{"compound": "transition state of the gas-phase protolysis Pt(CH3)2(cod) + (CH3)2NNH2 → Pt(CH3N(CH3)NH)(CH3)(cod) + CH4", "system": "singlet path; cod: 1,5-cyclooctadiene", "method": "ωB97X-D3(BJ)", "breaking Pt–C bond length [Å]": 2.46, "order of the breaking platinum-carbon bond from Mayer analysis": 0.47, "breaking H–N bond length [Å]": 1.29, "order of the breaking hydrogen-nitrogen bond from Mayer analysis": 0.37, "Pt···N separation in the nascent bond [Å]": 2.19, "Mayer bond order of the incipient Pt···N bond": 0.44}
{"compound": "transition state of the gas-phase ligand exchange PtH2(CH3)Cp + SiH4 → PtH3Cp + SiH3CH3", "system": "singlet path", "method": "ωB97X-D3(BJ)", "breaking Pt–C bond length [Å]": 2.25, "order of the breaking platinum-carbon bond from Mayer analysis": 0.51, "breaking Si–H bond length [Å]": 1.82, "order of the breaking silicon-hydrogen bond from Mayer analysis": 0.41, "Pt···H separation in the nascent bond [Å]": 1.68, "Mayer bond order of the incipient Pt···H bond": 0.48}
{"compound": "first-order saddle point on the gas-phase ligand-exchange pathway from Pt(CH2CHCH2)2 + SiCl(CH3)3 to Pt(CH2CHCH2)Cl + Si(CH2CHCH2)(CH3)3", "system": "singlet path, step 2 of 2", "method": "ωB97X-D3(BJ)", "r_Pt–C (bond cleaved in the reaction) [Å]": 2.37, "bond order (Mayer) of the Pt–C bond broken on going from reactants to products": 0.56, "r_Si–Cl (bond cleaved in the reaction) [Å]": 3.60, "bond order (Mayer) of the Si–Cl bond broken on going from reactants to products": 0.00, "separation of the platinum and chlorine atoms between which the reaction forms a bond [Å]": 2.36, "MBO(Pt–Cl) for the bond formed during the reaction": 0.78}
{"compound": "ligand-exchange reaction (cod)PtH(CH3) + AlH3 → (cod)PtH2 + AlH2(CH3) in the gas phase", "system": "cod: 1,5-cyclooctadiene", "method": "ωB97X-D3(BJ)", "first reactant's reacting Pt–C bond length [Å]": 2.06, "BO_Mayer(Pt–C) of the reacting bond in reactant 1": 0.91, "Hirshfeld charge of Pt in the first reactant [e]": 0.27, "length of the reacting Al–H bond in the second reactant [Å]": 1.59, "MBO(Al–H) for the reacting bond in the second reactant": 0.95, "charge on the aluminum centre in the second reactant by Hirshfeld partitioning [e]": 0.49}